DFT results

compound, symmetry, system, method, remark, result
CdY, Pm-3m, on the lattice of ZnY, PET-MAD-S 1.6 (machine-learned potential), -, bulk modulus B0 89 GPa
InCuGeS3, Ama2, -, r²SCAN, -, volume per atom 20.0 Å^3/atom
monoclinic CsTiSe2, "C2/c, monoclinic", -1% (100) biaxial strain, PBEsol, doubtful: the gap is so narrow that the bands may be inverted, mh* (harmonic average over directions) 2.871 m_e
monoclinic VMo2PtS8, "P2/m, monoclinic", at the lattice parameters of VMo2PtSe8, r2SCAN+rVV10, -, mean NN distance 2.429 Å; average distance from the S site to its 3 nearest neighbors 2.431 Å